First-principles data

| formula | space group | functional | result |
|---|---|---|---|
| NpNbO₄ | #15 | r²SCAN+U | calculated bandgap 1.30 eV |
| C₁₂H₈Ca₂O₆ | #14 | r²SCAN+rVV10 | B_0 38 GPa |
| Ni₆Al₂B | #225 | DFT (r2SCAN) | optical dielectric constant (real part, 633 nm) -10; absorptive part ε_2 of the complex permittivity for 633 nm light 17 |
| Cu₂FeSe₄ | #74 | DFT (r2SCAN) | n(Cu 3d) per atom summed over filled states 9.6; centre of gravity of the occupied Cu 3d states with respect to the Fermi energy -2.90 eV; n(Fe 3d) per atom summed over filled states 6.3; centre of gravity of the occupied Fe 3d states with respect to the Fermi energy -3.94 eV; n(Se 4p) per atom summed over filled states 4.6; centre of gravity of the occupied Se 4p states with respect to the Fermi energy -3.35 eV |
| MgBe₂F₆ | #15 | DFT (r2SCAN) | distance between the nearest beryllium and fluorine atoms 1.52 Å; distance between the nearest magnesium and fluorine atoms 1.92 Å |
| La₂Au₃Ga₆ | #189 | DFT (r2SCAN) | interband ε_2 at 3 eV 19; interband ε_2 at 5 eV 7.5 |
| CsUOBr₄ | #12 | r²SCAN+rVV10 | largest spin magnetic moment in an atom-centered sphere 0.95 Bohr magnetons |
| Sr(OH)₂·H₂O | #26 | r²SCAN+rVV10 shifted to the HSE06 gap | refractive index extrapolated to infinite wavelength 1.59; electronic part of the relative permittivity (ε_el) 2.53; 589 nm refractive index 1.60; double refraction at long wavelengths 0.027; birefringence (λ = 589 nm) 0.028; reciprocal dispersive power 71 |